Computed values

- cubic LiCuTi4S8 (F-43m, cubic): PET-OMAD-S (machine-learned potential) volume 17.5 Å³ per atom
- orthorhombic HfTiNb2N4 (Pmm2, orthorhombic): MACE-MPA-0 (machine-learned potential) (remark: without LO-TO splitting) highest-frequency Γ mode without LO–TO splitting 607 1/cm
- rhombohedral Ga2Al2BP5 (R3m, rhombohedral): GFN1-xTB (tight binding) lowest zone-center optical phonon frequency (negative if imaginary) 59.85 1/cm
- ZrSnSe4, two-dimensional crystal: AM05 formation energy -0.84 eV atom⁻¹